Calculated properties

formula  symmetry  theory  result
Cs2K2PuO6  C2/m  r2SCAN shifted to the HSE06 gap with spin–orbit coupling  zero-frequency electronic refractive index 1.83; high-frequency relative permittivity 3.35; refractive index at a wavelength of 589 nm 1.91; static electronic birefringence 0.029; birefringence at a wavelength of 589 nm 0.046; direct absorption onset at α = 1 μm⁻¹ 2.35 eV
monoclinic RaLuF5  C2/c, monoclinic  r2SCAN shifted to the HSE06 gap  zero-frequency electronic refractive index 1.57; high-frequency relative permittivity 2.45; refractive index at a wavelength of 589 nm 1.57; static electronic birefringence 0.013; birefringence at a wavelength of 589 nm 0.013; ν_d 100
K2TlRh3F12  R-3m  r2SCAN shifted to the HSE06 gap  zero-frequency electronic refractive index 1.73; high-frequency relative permittivity 3.01; refractive index at a wavelength of 589 nm 1.79; static electronic birefringence 0.061; birefringence at a wavelength of 589 nm 0.110; ν_d 13
cubic Bi3Al5S12  Ia-3d, cubic  r2SCAN shifted to the HSE06 gap  zero-frequency electronic refractive index 2.82; high-frequency relative permittivity 7.94; refractive index at a wavelength of 589 nm 3.08; ν_d 8.5; direct absorption onset at α = 1 μm⁻¹ 2.98 eV; calculated optical absorption onset relative to E_g 0.17 eV
monoclinic Na3ErBi2Se6  C2/m, monoclinic  r2SCAN+rVV10 shifted to the HSE06 gap  zero-frequency electronic refractive index 2.86; high-frequency relative permittivity 8.20; refractive index at a wavelength of 589 nm 3.23; static electronic birefringence 0.243; birefringence at a wavelength of 589 nm 0.385; direct absorption onset at α = 1 μm⁻¹ 2.88 eV
triclinic C13H11NO5  P-1, triclinic  r2SCAN+rVV10 shifted to the HSE06 gap  zero-frequency electronic refractive index 1.80; high-frequency relative permittivity 3.25; refractive index at a wavelength of 589 nm 1.88; static electronic birefringence 0.422; birefringence at a wavelength of 589 nm 0.492; ν_d 13
orthorhombic RbMgPuSe3  Cmcm, orthorhombic  r2SCAN+rVV10 shifted to the HSE06 gap  zero-frequency electronic refractive index 2.11; high-frequency relative permittivity 4.46; refractive index at a wavelength of 589 nm 2.19; static electronic birefringence 0.160; birefringence at a wavelength of 589 nm 0.199; direct absorption onset at α = 1 μm⁻¹ 2.89 eV
monoclinic Y2CuB4O10  P21/c, monoclinic  r2SCAN shifted to the HSE06 gap  zero-frequency electronic refractive index 1.80; high-frequency relative permittivity 3.23; refractive index at a wavelength of 589 nm 1.82; static electronic birefringence 0.051; birefringence at a wavelength of 589 nm 0.057; ν_d 59